Computed values

## CdIn4As4Se (space group R3m), selenium-on-arsenic antisite (Se(As)), on the 3a site, fractional coordinates 0, 0, 0.05
r2SCAN+rVV10 with HSE06 band edges results
remark: Its formation energy is below zero at every Fermi level, so either the crystal takes up this defect in bulk, or a competing phase that would limit it isn't listed
(+/0) CTL above the VBM: 0.43 eV
(+/0) CTL below the CBM: 0.01 eV

## Y2OS2 (space group P2_1/c), interstitial hydrogen atom (H(i)), defect formation energy minimized over growth conditions
r2SCAN with HSE06 band edges results
formation energy (EF = Eg/2): 1.74 eV